Simulation summary

We ran r²SCAN, for the best-conducting or the mean polarisation on layered perovskite Sr2MoO4 in I4/mmm and found that its lowest plasmon energy for the electric field along the most conductive direction or averaged over directions is 0.97 eV.
When hexagonal ordered Mg0.6Hg0.1Zn0.3 in P6_3mc is calculated with r²SCAN, for the best-conducting or the mean polarisation, the lowest plasmon energy for the electric field along the most conductive direction or averaged over directions is 11.03 eV.
When orthorhombic Y9Sn4Se10 in Cmmm is calculated with r²SCAN, for the best-conducting or the mean polarisation (remark: above a zero of ε1 at 1.24 eV that is too damped to count), the lowest plasmon energy for the electric field along the most conductive direction or averaged over directions is 16.09 eV.
When rhombohedral Ba3La2Ge2Se4 in R-3m (wavelength: 555, thickness: 200) is calculated with PBEsol, for the best-conducting or the mean polarisation (remark: above a zero of ε1 at 1.22 eV that is too damped to count), the lowest plasmon energy for the electric field along the most conductive direction or averaged over directions is 11.07 eV.
When SrCaVMoO6 in P21 (wavelength: 633, thickness: 10) is calculated with r²SCAN, for the best-conducting or the mean polarisation (remark: above a zero of ε1 at 0.29 eV that is too damped to count), the lowest plasmon energy for the electric field along the most conductive direction or averaged over directions is 2.00 eV.
We ran r²SCAN, for the best-conducting or the mean polarisation on rhombohedral ordered CaIn1.2Al1.8 in R-3m and found that its lowest plasmon energy for the electric field along the most conductive direction or averaged over directions is 12.72 eV.
When cubic Li7MgCu4Ge4 in P-43m is calculated with r²SCAN+rVV10, for the best-conducting or the mean polarisation, the lowest plasmon energy for the electric field along the most conductive direction or averaged over directions is 2.08 eV.
We ran r²SCAN, for the best-conducting or the mean polarisation on orthorhombic DyThNi4 in Pmmm (remark: above a zero of ε1 at 1.06 eV that is too damped to count) and found that its lowest plasmon energy for the electric field along the most conductive direction or averaged over directions is 14.33 eV.
When tetragonal Co3GeSi5 in P4/nmm is calculated with r²SCAN, for the best-conducting or the mean polarisation (remark: above a zero of ε1 at 1.86 eV that is too damped to count), the lowest plasmon energy for the electric field along the most conductive direction or averaged over directions is 21.82 eV.
We ran PBEsol, for the best-conducting or the mean polarisation on cubic LiMg4Cu4Ge4 in P-43m (wavelength: 633, thickness: 10) and found that its lowest plasmon energy for the electric field along the most conductive direction or averaged over directions is 1.79 eV.
When orthorhombic MgPdSn in Pnma is calculated with r²SCAN, for the best-conducting or the mean polarisation, the lowest plasmon energy for the electric field along the most conductive direction or averaged over directions is 14.07 eV.
When trigonal Ge3Te2Cl6 in P-3 (wavelength: 555, thickness: 200) is calculated with PBEsol, for the best-conducting or the mean polarisation (remark: above a zero of ε1 at 1.19 eV that is too damped to count), the lowest plasmon energy for the electric field along the most conductive direction or averaged over directions is 7.09 eV.
When trigonal Sb2Te in P-3m1 is calculated with r²SCAN+rVV10, for the best-conducting or the mean polarisation (remark: above a zero of ε1 at 0.86 eV that is too damped to count), the lowest plasmon energy for the electric field along the most conductive direction or averaged over directions is 16.46 eV.
When hexagonal Ho5Al4 in P6_3/mcm is calculated with r²SCAN, for the best-conducting or the mean polarisation (remark: above a zero of ε1 at 0.34 eV that is too damped to count), the lowest plasmon energy for the electric field along the most conductive direction or averaged over directions is 13.82 eV.
When CrB-type YGe in Cmcm is calculated with r²SCAN, for the best-conducting or the mean polarisation (remark: above a zero of ε1 at 1.38 eV that is too damped to count), the lowest plasmon energy for the electric field along the most conductive direction or averaged over directions is 15.13 eV.
When BaLaThTe3 in P3m1 (wavelength: 633, thickness: 10) is calculated with r²SCAN, for the best-conducting or the mean polarisation (remark: above a zero of ε1 at 1.66 eV that is too damped to count), the lowest plasmon energy for the electric field along the most conductive direction or averaged over directions is 11.16 eV.
When tetragonal MgNbN2 in I4_1/amd is calculated with r²SCAN, for the best-conducting or the mean polarisation, the lowest plasmon energy for the electric field along the most conductive direction or averaged over directions is 2.12 eV.
When tetragonal CdIn in I4_1md is calculated with r²SCAN, for the best-conducting or the mean polarisation, the lowest plasmon energy for the electric field along the most conductive direction or averaged over directions is 9.20 eV.
We ran r²SCAN, for the best-conducting or the mean polarisation on Li4CuAl4Si3 in P-43m (remark: above a zero of ε1 at 2.07 eV that is too damped to count) and found that its lowest plasmon energy for the electric field along the most conductive direction or averaged over directions is 14.72 eV.
We ran r²SCAN, for the best-conducting or the mean polarisation on orthorhombic VB4 in Pnnm (remark: above a zero of ε1 at 1.49 eV that is too damped to count) and found that its lowest plasmon energy for the electric field along the most conductive direction or averaged over directions is 9.29 eV.
We ran r²SCAN, for the best-conducting or the mean polarisation on monoclinic Rb2K4O in P2_1/m and found that its lowest plasmon energy for the electric field along the most conductive direction or averaged over directions is 2.92 eV.
When Li3MgHf8Zr4N16 in C2/m is calculated with r²SCAN, for the best-conducting or the mean polarisation, the lowest plasmon energy for the electric field along the most conductive direction or averaged over directions is 1.94 eV.
We ran r²SCAN, for the best-conducting or the mean polarisation on orthorhombic ordered CaGe0.5Si0.5 in Amm2 (remark: above a zero of ε1 at 0.89 eV that is too damped to count) and found that its lowest plasmon energy for the electric field along the most conductive direction or averaged over directions is 13.12 eV.
We ran r²SCAN, for the best-conducting or the mean polarisation on tetragonal Cs8O in I4/m and found that its lowest plasmon energy for the electric field along the most conductive direction or averaged over directions is 2.41 eV.